Calculated properties

[PBE+U] Mn3SiO5 (No. 12): formation energy = -2.43 eV per atom
[DFT-PBEsol] Cd2LiGe (No. 216): formation energy = -0.06 eV per atom
[RPBE] Zn2SnGeO6 (No. 146) (remark: doubtful: it includes the strain energy of another functional's geometry): formation energy = -1.31 eV per atom
[MACE-MPA-0 (machine-learned potential)] Cd3SSeTe (P3m1): formation energy = -0.56 eV per atom
[DFT-PBEsol] PbB2SiO6 (R-3) (remark: doubtful: it includes the strain energy of another functional's geometry): formation energy = -2.28 eV per atom
[TPSS] NaGe2 (P-3m1) (remark: doubtful: it includes the strain energy of another functional's geometry): formation energy = -0.06 eV per atom
[AM05] Fe2PtNi5 (P4/mmm): formation energy = -0.11 eV per atom
[DFT-PBEsol] KMoS2 (No. 2): formation energy = -0.97 eV per atom
[PBE+D3(BJ)] AuAlH4 (No. 65): formation energy = 0.24 eV per atom
[DFT-PBE] tungsten phosphide (No. 225): formation energy = 0.40 eV per atom
[optB88-vdW] WMo2ReS8 (No. 156) (remark: doubtful: it includes the strain energy of another functional's geometry): formation energy = -0.94 eV per atom
[DFT-PBE] ordered TaAs0.5P0.5 (No. 187), P-6m2-type order, 62% pairs of dissimilar atoms: formation energy = -0.72 eV per atom
[vdW-DF] Li2InGaO4 (No. 12) (remark: doubtful: it includes the strain energy of another functional's geometry): formation energy = -1.88 eV per atom
[optB88-vdW] Zr2HfN3 (Immm) (remark: doubtful: it includes the strain energy of another functional's geometry): formation energy = -1.97 eV per atom
[DFT-PBE] BaTi2SnS6 (P4/mmm) (remark: doubtful: it includes the strain energy of another functional's geometry): formation energy = -1.14 eV per atom
[DFT-PBE] BaCdMoWO8 (No. 82) (remark: doubtful: it includes the strain energy of another functional's geometry): formation energy = -2.17 eV per atom
[PW91] ordered WSe0.5Te1.5, isolated sheet (remark: doubtful: it includes the strain energy of another functional's geometry): formation energy = -0.13 eV per atom
[PBE+rVV10L] Mn3Ge (Pm-3m) (remark: doubtful: it includes the strain energy of another functional's geometry): formation energy = -0.06 eV per atom
[DFT-r2SCAN] Hg3Se2Te (No. 156) (remark: doubtful: it includes the strain energy of another functional's geometry): formation energy = -0.20 eV per atom
[DFT-PBE] CsSnBrCl2 (No. 123): formation energy = -1.44 eV per atom
[TPSS] ordered Hf0.5Ti0.5S2 (No. 65) (remark: doubtful: it includes the strain energy of another functional's geometry): formation energy = -1.33 eV per atom
[WC] HfNb2N3 (No. 10): formation energy = -1.64 eV per atom
[SevenNet-l3i5 (machine-learned potential)] ReMoSe4 (P-6m2) (remark: doubtful: it includes the strain energy of another functional's geometry): formation energy = -0.36 eV per atom
[PBE+D3(BJ)] NbWS2Se2 (No. 156): formation energy = -0.86 eV per atom
[DFT-r2SCAN] hafnium silicate (No. 65): formation energy = -3.22 eV per atom; vs experiment: HfSiO4 (hafnon (zircon structure), I41/amd): formation enthalpy -2050.6 kJ/mol (298 K, drop solution calorimetry)
[PET-OMat-S (machine-learned potential)] TiNb2TaC4 (No. 10): formation energy = -0.67 eV per atom
[PBE+U] CsFe2F5 (C2/c): formation energy = -2.68 eV per atom
[PET-OMAD-S (machine-learned potential)] Ti2MoN3 (No. 139): formation energy = -1.39 eV per atom
[MS2] ordered Zr0.25Ti0.75Si (No. 6) (remark: doubtful: it includes the strain energy of another functional's geometry): formation energy = -0.71 eV per atom
[r2SCAN+D3(BJ)] NbSn3Se8 (No. 187) (remark: doubtful: it includes the strain energy of another functional's geometry): formation energy = -0.32 eV per atom
[MACE-MPA-0 (machine-learned potential)] Mo3NbS4Se4 (No. 156) (remark: doubtful: it includes the strain energy of another functional's geometry): formation energy = -0.77 eV per atom
[DFT-PBE] ordered In0.75Ga0.25As (No. 8): formation energy = -0.24 eV per atom